r2SCAN+rVV10 gives Y2CdSe4 in Imma a total magnetic moment per atom of 0.00 μB/atom.